monoclinic Na2YBiTe3Se (Pm), +1% biaxial strain in the (010) plane / TASK / calculated lowest direct band-gap energy E_dir: 2.687 eV
Mg3CdO4 (Pmmm) / SCAN0 / calculated lowest direct band-gap energy E_dir: 5.540 eV
monoclinic CsAlS2 (C2/c) / HSE06 hybrid DFT / calculated lowest direct band-gap energy E_dir: 4.447 eV
monoclinic Cu2Ga2SeSTe2 (C2) / HISS / calculated lowest direct band-gap energy E_dir: 1.818 eV
rhombohedral Be3CdS3Se (R3m) / DFT (PBEsol) / calculated lowest direct band-gap energy E_dir: 0.975 eV
orthorhombic LaIBr2 (Cmc21), +1% uniaxial strain along [100] / HSE06+D3(BJ) / calculated lowest direct band-gap energy E_dir: 3.594 eV / strain energy: 0.509 meV per atom / σ (uniaxial, tension positive): 0.495 GPa
rhombohedral Pb3MgSe2Te2 (R3m), +2% biaxial strain in the (10-10) plane, other dimensions held / HSE06 hybrid DFT / calculated lowest direct band-gap energy E_dir: 1.246 eV / strain energy: 6.663 meV per atom / mean in-plane stress σ∥ (positive = tensile): 1.556 GPa
orthorhombic MgLuAlO4 (Imma), +2% uniaxial strain along [010], other dimensions held / r2SCAN50 / calculated lowest direct band-gap energy E_dir: 8.261 eV
CaZrP2O8 (C2/m), on the lattice of SrZrP2O8 / HSE06 hybrid DFT / calculated lowest direct band-gap energy E_dir: 5.594 eV
rhombohedral ScWN3 (R3c) / DD-r2SCANH / calculated lowest direct band-gap energy E_dir: 2.394 eV
NaZn2AlTe4 (I-42m) / r2SCAN meta-GGA / calculated lowest direct band-gap energy E_dir: 1.718 eV
Mg3Zn4Se7 (R3) / GAM / calculated lowest direct band-gap energy E_dir: 1.730 eV